amorphous indium zinc oxide with an atomic In:Zn ratio of 1:2, O atom (bonded to 2 In and 2 Zn; 2.90 Å from the defect) at an O vacancy holding one H (charge -1; as H on metal; the missing O was bonded to 1 In and 3 Zn; nearest metals Zn at 1.9 Å, Zn at 2.1 Å, In at 2.3 Å, Zn at 2.4 Å and Zn at 2.8 Å) | DFT (r2SCAN) (remark: not checked against measurements; a learned potential made the glass; it may ionize in a larger cell; metals trap two of the electrons, and in HSE06 such forms are almost never as stable as charge +1; without the cell's charged background, about 0.2 eV higher per unit of positive charge; with the core hole its sign may differ) | initial-state O 1s core-level binding energy shift relative to the O average in the defect-free film -0.10 eV | O 1s binding energy shift without final-state effects, relative to the same atom in the absence of the defect -0.32 eV
amorphous In-Zn oxide (In:Zn = 1:1), O atom (neighbours Zn at 1.90 Å (which has 4 O), Zn at 1.91 Å (4 O), Zn at 1.94 Å (4 O), Zn at 2.36 Å (5 O)), defect-free, quenched sample 5 | DFT (r2SCAN) (remark: not checked against measurements; a learned potential made the glass) | initial-state O 1s core-level binding energy shift relative to the O average in the defect-free film -0.57 eV
glassy In₂O₃, O atom (bonded to 4 In; 3.42 Å from the defect) at interstitial H (charge -1; as a hydroxyl; nearest metals In at 2.5 Å, In at 2.7 Å, In at 2.9 Å, In at 2.9 Å and In at 3.1 Å) | DFT (r2SCAN) (remark: not checked against measurements; a learned potential made the glass; the structure isn't a minimum in HSE06; it may ionize in a larger cell; metals trap two of the electrons, and in HSE06 such forms are almost never as stable as charge +1; without the cell's charged background, about 0.2 eV higher per unit of positive charge; with the core hole its sign may differ) | initial-state O 1s core-level binding energy shift relative to the O average in the defect-free film 0.16 eV | O 1s binding energy shift without final-state effects, relative to the same atom in the absence of the defect 0.01 eV
amorphous indium zinc oxide with an atomic In:Zn ratio of 2:1, O atom (bonded to 3 In and 1 Zn; 3.59 Å from the defect) at an O vacancy (charge +2; the missing O was bonded to 3 In; nearest metals In at 2.0 Å, In at 2.5 Å, In at 3.4 Å, In at 3.5 Å and In at 3.7 Å) | DFT (r2SCAN) (remark: not checked against measurements; a learned potential made the glass; without the cell's charged background, about 0.2 eV higher per unit of positive charge; with the core hole its sign may differ) | initial-state O 1s core-level binding energy shift relative to the O average in the defect-free film 0.40 eV | O 1s binding energy shift without final-state effects, relative to the same atom in the absence of the defect 0.01 eV
a-InGaZnO₄ (low density, 5.53 g/cc), O atom (bonded to 2 In and 1 Zn; 3.61 Å from the defect) at an O vacancy with one H 2.6 Å away (charge -1; as H on metal; the missing O was bonded to 2 In and 1 Zn; the metals nearest to the vacant site are In at 1.5 Å, In at 1.9 Å, Zn at 3.3 Å, Zn at 3.4 Å and Zn at 3.5 Å) | DFT (r2SCAN) (remark: not checked against measurements; a learned potential made the glass; the structure isn't a minimum in HSE06; metals trap two of the electrons, and in HSE06 such forms are almost never as stable as charge +1; without the cell's charged background, about 0.2 eV higher per unit of positive charge; with the core hole its sign may differ) | initial-state O 1s core-level binding energy shift relative to the O average in the defect-free film -0.29 eV | O 1s binding energy shift without final-state effects, relative to the same atom in the absence of the defect 0.33 eV
amorphous gallium zinc oxide with an atomic Ga:Zn ratio of 1:2, O atom (bonded to 1 Ga and 2 Zn; 2.88 Å from the defect) at an O vacancy holding one H (charge -1; as H on metal; the missing O was bonded to 3 Ga; nearest metals Ga at 1.5 Å, Ga at 1.9 Å, Ga at 2.0 Å, Zn at 2.5 Å and Zn at 3.4 Å) | DFT (r2SCAN) (remark: not checked against measurements; a learned potential made the glass; it may ionize in a larger cell; metals trap two of the electrons, and in HSE06 such forms are almost never as stable as charge +1; without the cell's charged background, about 0.2 eV higher per unit of positive charge; with the core hole its sign may differ) | initial-state O 1s core-level binding energy shift relative to the O average in the defect-free film -0.76 eV | O 1s binding energy shift without final-state effects, relative to the same atom in the absence of the defect -0.36 eV
amorphous In-Ga-Zn oxide (In:Ga:Zn = 1:1:2), O atom (bonded to 2 In, 1 Ga and 1 Zn; 3.89 Å from the defect) at an O vacancy (charge 0; the missing O was bonded to 1 In and 2 Zn; nearest metals Zn at 1.9 Å, Zn at 2.0 Å, Ga at 2.7 Å, In at 2.7 Å and Zn at 3.5 Å) | DFT (r2SCAN) (remark: not checked against measurements; a learned potential made the glass; with the core hole its sign may differ) | initial-state O 1s core-level binding energy shift relative to the O average in the defect-free film 1.04 eV | O 1s binding energy shift without final-state effects, relative to the same atom in the absence of the defect 0.15 eV
amorphous In-Ga-Zn-O (In:Ga:Zn = 2:1:2), O atom (bonded to 2 In and 2 Zn; 2.63 Å from the defect) at an O vacancy with one H 2.3 Å away (charge -1; as H on metal; the missing O was bonded to 2 In and 1 Zn; the metals nearest to the vacant site are In at 1.6 Å, In at 1.8 Å, Zn at 2.3 Å, Zn at 2.8 Å and Zn at 3.3 Å) | DFT (r2SCAN) (remark: not checked against measurements; a learned potential made the glass; metals trap two of the electrons, and in HSE06 such forms are almost never as stable as charge +1; without the cell's charged background, about 0.2 eV higher per unit of positive charge; with the core hole its sign may differ) | initial-state O 1s core-level binding energy shift relative to the O average in the defect-free film 0.01 eV | O 1s binding energy shift without final-state effects, relative to the same atom in the absence of the defect 0.17 eV
amorphous In-Ga-Zn-O (In:Ga:Zn = 1:1:4), O atom (bonded to 2 Ga and 1 Zn; 2.78 Å from the defect) at interstitial H (charge -1; as a hydroxyl; nearest metals Zn at 2.3 Å, Zn at 2.5 Å, Zn at 2.5 Å, Zn at 2.6 Å and Ga at 2.9 Å) | DFT (r2SCAN) (remark: not checked against measurements; a learned potential made the glass; it may ionize in a larger cell; metals trap two of the electrons, and in HSE06 such forms are almost never as stable as charge +1; includes a lasting rearrangement of the glass; without the cell's charged background, about 0.2 eV higher per unit of positive charge; with the core hole its sign may differ) | initial-state O 1s core-level binding energy shift relative to the O average in the defect-free film -0.06 eV | O 1s binding energy shift without final-state effects, relative to the same atom in the absence of the defect -0.07 eV
amorphous gallium zinc oxide with an atomic Ga:Zn ratio of 1:5, O atom (bonded to 4 Zn; 3.15 Å from the defect) at an O vacancy holding two H (charge +2; as one H on metal and a hydroxyl; the missing O was bonded to 4 Zn; nearest metals Zn at 1.9 Å, Zn at 2.0 Å, Zn at 2.4 Å, Zn at 2.7 Å and Zn at 3.5 Å) | DFT (r2SCAN) (remark: not checked against measurements; a learned potential made the glass; without the cell's charged background, about 0.2 eV higher per unit of positive charge; with the core hole its sign may differ) | initial-state O 1s core-level binding energy shift relative to the O average in the defect-free film 0.46 eV | O 1s binding energy shift without final-state effects, relative to the same atom in the absence of the defect 0.19 eV
amorphous indium zinc oxide with an atomic In:Zn ratio of 1:3, O atom (bonded to 1 In and 3 Zn; 2.88 Å from the defect) at an O vacancy (charge +2; the missing O was bonded to 1 In and 3 Zn; nearest metals Zn at 2.3 Å, In at 2.3 Å, Zn at 2.6 Å, Zn at 2.7 Å and Zn at 2.7 Å) | DFT (r2SCAN) (remark: not checked against measurements; a learned potential made the glass; without the cell's charged background, about 0.2 eV higher per unit of positive charge; with the core hole its sign may differ) | initial-state O 1s core-level binding energy shift relative to the O average in the defect-free film 0.12 eV | O 1s binding energy shift without final-state effects, relative to the same atom in the absence of the defect 0.26 eV
amorphous In-Ga-Zn-O (In:Ga:Zn = 10:1:1), O atom (bonded to 3 In; 2.37 Å from the defect) at an O vacancy (charge +2; the missing O was bonded to 4 In; nearest metals In at 2.0 Å, In at 2.2 Å, In at 2.3 Å, In at 2.3 Å and Ga at 3.4 Å) | DFT (r2SCAN) (remark: not checked against measurements; a learned potential made the glass; without the cell's charged background, about 0.2 eV higher per unit of positive charge; with the core hole its sign may differ) | initial-state O 1s core-level binding energy shift relative to the O average in the defect-free film 0.27 eV | O 1s binding energy shift without final-state effects, relative to the same atom in the absence of the defect 0.29 eV
amorphous In-Ga-Zn-O (In:Ga:Zn = 3:2:1), O atom (bonded to 1 In and 2 Ga; 2.72 Å from the defect) at an O vacancy holding one H (charge -1; as H on metal; the missing O was bonded to 2 In and 1 Ga; nearest metals Ga at 1.7 Å, In at 1.8 Å, In at 2.2 Å, Ga at 3.1 Å and Ga at 3.4 Å) | DFT (r2SCAN) (remark: not checked against measurements; a learned potential made the glass; it may ionize in a larger cell; metals trap two of the electrons, and in HSE06 such forms are almost never as stable as charge +1; without the cell's charged background, about 0.2 eV higher per unit of positive charge; with the core hole its sign may differ) | initial-state O 1s core-level binding energy shift relative to the O average in the defect-free film 0.42 eV | O 1s binding energy shift without final-state effects, relative to the same atom in the absence of the defect -0.11 eV
amorphous indium gallium oxide with an atomic In:Ga ratio of 1:5, O atom (bonded to 3 Ga; 2.73 Å from the defect) at an O vacancy holding two H (charge 0; as two H on metals; the missing O was bonded to 3 Ga; nearest metals Ga at 2.0 Å, Ga at 2.1 Å, Ga at 2.5 Å, Ga at 3.4 Å and In at 3.5 Å) | DFT (r2SCAN) (remark: not checked against measurements; a learned potential made the glass; with the core hole its sign may differ) | initial-state O 1s core-level binding energy shift relative to the O average in the defect-free film -0.59 eV | O 1s binding energy shift without final-state effects, relative to the same atom in the absence of the defect -0.04 eV
amorphous gallium zinc oxide with an atomic Ga:Zn ratio of 5:1, O atom (bonded to 2 Ga and 1 Zn; 3.24 Å from the defect) at interstitial H (charge -1; as a hydroxyl; nearest metals Ga at 2.4 Å, Zn at 2.5 Å, Zn at 2.5 Å, Ga at 2.6 Å and Ga at 2.7 Å) | DFT (r2SCAN) (remark: not checked against measurements; a learned potential made the glass; metals trap two of the electrons; includes a lasting rearrangement of the glass; without the cell's charged background, about 0.2 eV higher per unit of positive charge; with the core hole its sign may differ) | initial-state O 1s core-level binding energy shift relative to the O average in the defect-free film -0.26 eV | O 1s binding energy shift without final-state effects, relative to the same atom in the absence of the defect 0.20 eV
amorphous In-Ga-Zn-O (In:Ga:Zn = 1:3:6), O atom (neighbours Zn at 1.90 Å (which has 4 O), Zn at 1.93 Å (4 O), Zn at 2.06 Å (4 O), Ga at 2.06 Å (5 O); 3.17 Å from the defect) at interstitial H (charge -1; as H on metal; nearest metals Zn at 1.7 Å, Zn at 1.9 Å, Zn at 2.0 Å, Zn at 3.1 Å and Zn at 3.4 Å) | DFT (r2SCAN) (remark: not checked against measurements; a learned potential made the glass; usually not the lowest form at this charge; includes a lasting rearrangement of the glass; without the cell's charged background, about 0.2 eV higher per unit of positive charge; with the core hole its sign may differ) | initial-state O 1s core-level binding energy shift relative to the O average in the defect-free film -0.19 eV | O 1s binding energy shift without final-state effects, relative to the same atom in the absence of the defect 0.46 eV